N on O's site in amorphous In-Ga oxide (In:Ga = 1:1), at an O site originally bonded to Ga at 1.84 Å, Ga at 1.85 Å, In at 2.18 Å
functional: HISS
remark: a learned potential made the glass; not checked against measurements, and a related check on crystals missed; one site in one model
transition level ε(+1/-1) measured down from the CBM: 1.73 eV
transition level ε(+1/-1) measured from the VBM: 1.78 eV

interstitial O in amorphous In-Zn-O with an In/Zn atomic ratio of 1/1, at a site where it rests at charge 0 as a peroxide ion, with O bonded to Zn at 1.98 Å, Zn at 2.10 Å, In at 2.62 Å, and O bonded to Zn at 2.03 Å, In at 2.11 Å
functional: HSE06 (relaxed in HSE06)
remark: a learned potential made the glass; not checked against measurements, and a related check on crystals missed; one site in one model
transition level ε(-1/-2) measured down from the CBM: 0.90 eV
transition level ε(-1/-2) measured from the VBM: 1.04 eV

oxygen vacancy in 5:1:3 amorphous In-Ga-Zn oxide (In:Ga:Zn cation ratio), averaged across samples
functional: HSE06 (relaxed in HSE06)
remark: a learned potential made the glass; not checked against measurements; the RPA puts such levels lower in energy; some of its traps are shallow in r2SCAN, and may ionise in a larger cell
+2/0 transition level depth below the conduction band edge, from the global-minimum site of each charge state: -0.46 eV

F_O defect in amorphous InGaZnO4 with a low mass density of 5.24 g cm⁻³, in place of an O atom that had two Ga neighbors at 1.86 and 1.88 Å and one Zn neighbor at 2.04 Å
functional: DFT (r2SCAN)
remark: a learned potential made the glass; not checked against measurements; one site in one model; in a larger cell the conduction band may take its electrons
transition level ε(+1/-1) measured down from the CBM: -0.89 eV